DFT results

crystal	symmetry	case	theory	remark	near-Fermi-level density of states (DOS, window half-width ≈ 0.2 eV) [states/eV per atom]
LaPdGeP(1 0 0)	P4/nmm, No. 129	12.5-Å-thick slab	DFT (PBEsol)	-	0.531
V$_{2}$CuGa(0 1 0)	P2$_{1}$/m, No. 11	9.4-Å-thick slab	vdW-DF3-opt1	-	0.772
Mg$_{3}$ScNi$_{4}$(1 1 0)	P4/mmm, No. 123	10.9-Å-thick slab	r²SCAN+rVV10	-	0.466
Nb$_{2}$WMo$_{4}$(1 0 0)	Fmm2, No. 42	7.9-Å-thick slab	DFT (PBEsol)	-	0.918
ScHfCu(1 0 0)	P4/nmm, No. 129	7.8-Å-thick slab	DFT (PBEsol)	-	1.367
Ca3CuN2O	P4/mmm	(110) surface, 9.8 Å film	HISS	-	0.348
BaHfP2	R-3m	(11-20) surface, 5.8 Å film	DFT (PBEsol)	-	0.542
Sr$_{5}$Mg	-	(10$\bar{1}$0)-oriented slab, thickness ≈ 12 Å, indexed as {11-20} in the underlying hexagonal cell	DFT (r2SCAN)	doubtful	0.951
Nb2WCrC2	P4mm	(110) surface, 4.4 Å film	BLYP	doubtful	0.688
In$_{3}$PSb$_{2}$(11$\bar{2}$0)	P$\bar{3}$m1, No. 164	6.0-Å-thick slab	hybrid DFT (HSE06)	-	0.385
IrZn$_{8}$	-	(100)-oriented slab, ~8 Å slab cut parallel to {110} of the cubic parent structure, with Hg occupying the outermost Zn sites	optPBE-vdW	-	0.344
Ni2Ga2Al	P-3m1	(11-20) surface, 6.0 Å film	DFT (LDA)	-	0.495
Ir4PtAl5	P4/mmm	(110) surface, 6.2 Å film	DFT (PBEsol)	-	0.572
Ni$_{2}$InGa$_{2}$	-	(10$\bar{1}$0)-oriented slab, thickness ≈ 11 Å, indices referred to the ordered cell, Zn substituted for the outermost Ga	DFT (PBEsol)	-	0.485
TaSn$_{2}$S$_{4}$Se$_{2}$	C2/m, No. 12	2D form, 1L	mBEEF	-	0.191
Mg$_{4}$CuZn(1 0 0)	I422, No. 97	9.8-Å-thick slab	hybrid DFT (HSE06)	doubtful	0.420